Computed values

| Compound | Space group | Case | Theory | Remark | Result |
|---|---|---|---|---|---|
| InGaZnO4 (amorphous, low density, 5.53 g/cm³) | - | O atom (bonded to 1 In, 2 Ga and 1 Zn at 1.92 to 2.28 Å), defect-free, melt-quenched sample 2 | r2SCAN with semicore states | such values missed their lab check; a learned potential made the glass | ¹⁷O quadrupole coupling constant (C_Q) 2.04 MHz |
| α-quartz SiO2 | #154 | fluorine interstitial, charge 0, spin 1/2, about C1 symmetry, nucleus: Si with 4 O at 1.61 to 1.62 Å, 6.52 Å from the atom with the most spin | HSE06 | the isotropic part lacks core polarization | ²⁹Si principal hyperfine coupling constant (smallest in magnitude) -1.08 MHz; ²⁹Si principal hyperfine coupling constant (intermediate in magnitude) -1.10 MHz; ²⁹Si A-tensor eigenvalue of greatest magnitude -1.74 MHz |
| isolated Ga atom dissolved in a-SiOₓ of composition x = 1.5 | - | q = +1, mean over supercells | DD-PBE0 on r2SCAN geometries | not checked against measurements; the glass is a bond-switching model | migration energy barrier to a distance of 10 Å, referenced to the lowest site 0.88 eV |